At the HSEsol level, Co2NiIr2Al5 in No. 2 (atomic ordering with P-1 symmetry) (remark: doubtful: a missing or small moment may come from starting with too little spin, or none) shows a density of states within about 0.4 eV of the Fermi level of 0.271 states/eV per atom.
According to DFT (LDA), Pt3MoSe6Te2 in No. 25 has a density of states within about 0.4 eV of the Fermi level of 0.603 states/eV per atom.
At the rev-vdW-DF2 level, PtSnSe3 in No. 1 (atomic ordering with Cm symmetry) shows a density of states within about 0.4 eV of the Fermi level of 0.382 states/eV per atom.
At the DFT-r2SCAN level, Nb3Si5C8 in P3m1 shows a density of states within about 0.4 eV of the Fermi level of 0.326 states/eV per atom.
At the HSEsol+SOC level, Mg2ZrTaN4 in No. 10 shows a density of states within about 0.4 eV of the Fermi level of 0.171 states/eV per atom.
According to DFT-r2SCAN, Y4Pt4GaSn in No. 83 has a density of states within about 0.4 eV of the Fermi level of 0.527 states/eV per atom.
At the revTPSS level, W2Re2S5Te3 in No. 156 (-2% (0001) biaxial strain) shows a density of states within about 0.4 eV of the Fermi level of 0.318 states/eV per atom.
According to DFT-PBEsol, BaCuCrAs2 in I-4m2 (spins up-up-down) has a density of states within about 0.4 eV of the Fermi level of 0.756 states/eV per atom, a spin polarisation near the Fermi level of 7.71 %, a largest spin moment on one atom of 2.320 μB and an energy relative to the parallel start of 207.4 meV per Cr atom.
According to DFT-HSE06, HfTiZr2Ni2Si6 in Cm has a density of states within about 0.4 eV of the Fermi level of 0.411 states/eV per atom.
At the DFT-HSE06 level, NbW5Mo2 in P42/mmc shows a density of states within about 0.4 eV of the Fermi level of 0.336 states/eV per atom.
According to DFT-HSE06, Nb3Mo13 in No. 38 has a density of states within about 0.4 eV of the Fermi level of 0.436 states/eV per atom.
At the DFT (LDA) level, GaBNSb in No. 156 (under an applied pressure of 1.5 GPa) shows a density of states within about 0.4 eV of the Fermi level of 0.144 states/eV per atom.